First-principles data

When orthorhombic ordered Cd0.2Zn0.8Te0.8S0.2 (#44) is calculated with DFT (r2SCAN), the electronic contribution to the dielectric constant from r2SCAN is 7.39.
When the (112) surface of tetragonal TiFeCo4Si2 (#123) is calculated with DFT (r2SCAN), the work function Φ is 4.62 eV.
We ran r2SCAN+U on YMoO3 (Pnma) (gap: HSE06, wavelength: 589, thickness: 500) and found that its theoretical Kane parameter Ep for the transition across the lowest direct bandgap is 0.16 eV.
We ran DFT (r2SCAN) on the (10-10) surface of InN and found that its valence band maximum below the vacuum level is 5.23 eV.
We ran r2SCAN+U on orthorhombic Ti2VO4 (#43) and found that its maximum local magnetic moment is 2.00 μB and its saturation magnetic polarisation Js is 0.16 T.
We ran DFT (r2SCAN) on cubic Li2MgSi (#215) and found that its magnetic moment is 0.00 μ_B/atom.
When rhombohedral BaCa6O(PO4)4 (#166) is calculated with hybrid DFT (HSE06), the B (HSE06) is 95 GPa, the elastic shear modulus μ at the HSE06 level is 49 GPa and the HSE06 Young's modulus is 125 GPa.
We ran DFT (LDA) on Au2HfIn (Fm-3m) and found that its modulus of elasticity in shear is 29 GPa and its Young's modulus E is 81 GPa.